- BaTeSe2 (No. 99), (001) in-plane biaxial strain of +2%: BEEF-vdW volume per atom 34 Å3/atom
- Sr2CuO2I (No. 166): DD-PBE0 calculated minimum direct band gap 4.799 eV
- Ag2SiSe3 (No. 44): HSE12+SOC calculated VBM–CBM gap 0.9 eV
- MgCdSi2P4 (I-4): TASK m_h* (harmonic average over directions) 0.397 m0
- NaRbZnS2 (No. 156): r2SCAN formation enthalpy -1.0 eV atom⁻¹
- LuAlTa2O8 (No. 44): PBEsol lowest zone-center optical phonon frequency (negative if imaginary) 53.26 1/cm, average high-frequency dielectric constant 4.981, isotropically averaged refractive index n(λ → ∞) 2.232
- ordered Mg0.5Hg0.5Te (No. 156): r2SCAN formation enthalpy -0.6 eV atom⁻¹
- ordered GaP0.2As0.8 (No. 82): optB88-vdW CBM effective mass 0.03 m0
- B1 ScS, +1.2% [110] uniaxial strain: HSE06 (remark: without LO-TO splitting) highest phonon wavenumber at q = 0 (without LO–TO splitting) 330 1/cm
- SrInP (No. 156): BLYP+D3 (remark: without LO-TO splitting) highest phonon wavenumber at q = 0 (without LO–TO splitting) 218 1/cm
- TiCoSi (No. 186): PET-OMat-S (machine-learned potential) C44 68.35 GPa, Hill-averaged Poisson ratio 0.305, speed of sound (longitudinal, polycrystalline) 6.718 km s⁻¹, shear sound speed (polycrystalline) 3.558 km s⁻¹, θ_D from elastic constants 499.9 K
- SnHfSi2O8 (P2/m): r2SCAN+rVV10 volume per atom 10 Å3/atom